DFT results

Si substituting for Mo at the tetragonal MoSi₂(110)/Ta-terminated WC-type TaN(0001) coincidence interface, one antisite atom per 0.71 nm², matched at 4:9 surface cells, rotated by 0.1°, TaN strained by 2.8% and 2.5% by r2SCAN (remark: not checked against measurements; an idealized interface, with no sites tried inside the TaN; the host has moments that may be an artifact; the conductor would break within itself first) => E_seg^FS, antisite from bulk MoSi₂ to the MoSi₂ fracture surface (negative = binding) -4.18 eV
B substituting for Si at the coincidence interface of tetragonal MoSi2(110) with N-terminated TiN(111), one solute atom per 0.71 nm², matched at 4:9 surface cells, rotated by 0.1°, TiN strained by 0.9% and 0.6% by r2SCAN (remark: not checked against measurements; an idealized interface, with no sites tried inside the TiN; the fracture surfaces are metastable) => free-surface segregation energy E_seg^FS (solute on the TiN fracture surface, referenced to a substitutional site in bulk MoSi₂, negative if bound) -2.11 eV